First-principles data

Crystal  Symmetry  Case  Method  Mean nearest-neighbour distance [Å]  Slab thickness between the outermost nuclei [Å]  Minimum nearest-neighbour distance [Å]
monoclinic IrNiGe2  P21/m  (010) facet, 7.2 Å thick  GGA-PBEsol  2.363  5.546  2.332
orthorhombic ordered Zr0.5Ti0.5Si  Pmn21  (100) facet, 5.6 Å thick  GGA-PBE  2.502  3.919  2.396
trigonal tellurium  P3121  (0001) facet, 4.0 Å thick  GGA-PBEsol  2.598  1.569  2.598
hexagonal ordered Ta0.5Nb0.5C  P-6m2  (11-20) facet, 7.6 Å thick  GGA-PBE  2.143  5.985  2.035